tetragonal AgAlSiSe4 (I-4, #82); r2SCAN; average electron effective mass 0.23 m_0
tetragonal BaSr3Ni4Si4 (I4mm, #107), +2.25% (100) biaxial strain; r2SCAN+SOC; V/N 25.3 Å^3/atom
tetragonal Tl2CdZnF6 (P4/mmm, #123), -1.2% (001) biaxial strain; optB88-vdW; strain energy 2.105 meV per atom; mean in-plane stress (negative in compression) -1.748 GPa
MgHfPtZn (F-43m); PBEsol; heat of formation -0.63 eV/atom
tetragonal KHg2GaSe4 (I-4, #82); PBEsol; highest Γ-point phonon frequency of the simulation cell 225.4 cm⁻¹
trigonal CoBi2O6 (P-31m, #162); r2SCAN; lattice constant a 5.454 Å; length of lattice vector c 4.386 Å; mass density 8.418 g cm⁻³
orthorhombic RbCa2Cl5 (Immm, #71), external pressure of 6 GPa; PBEsol; softest optical mode frequency at q = 0 (negative if unstable) 84.41 cm⁻¹; average ε∞ 3.297; directionally averaged long-wavelength refractive index 1.816
β-gallium(II) telluride; rVV10; softest optical mode frequency at q = 0 (negative if unstable) 21.32 cm⁻¹
tetragonal TiMnRu2 (P4/mmm, #123); optB86b-vdW; density of states within about 0.2 eV of the Fermi energy 0.557 states/eV per atom; average Fermi velocity 4.191 10⁵ m/s; spin polarization near the Fermi level 54.31 %; largest single-site spin moment (m_max) 3.028 μB
cubic InNbCu4 (F-43m, #216); HISS (remark: without LO-TO splitting); highest phonon wavenumber at q = 0 (without LO–TO splitting) 305 cm⁻¹
cubic ScPtCuIn (F-43m, #216); HSE06; computed energy gap 0.00 eV
trigonal TiTa4NbC6 (P3m1, #156); HSE06; density of states within about 0.4 eV of the Fermi energy 0.261 states/eV per atom
BaCaO2 (P63/mmc); HSE06; average electron effective mass 0.69 m_0
C40 tantalum disilicide; OFR2; heat of formation -0.44 eV/atom [lab value: formation enthalpy = -115.9 kJ/mol, or -0.4004 eV/atom (298 K)]
orthorhombic PbGe2S2Se (Cmc21, #36); PBEsol; hole eff. mass (directional harmonic avg.) 0.252 m_0
Mg2TaN3 (Cmc21); LDA; heat of formation -1.33 eV/atom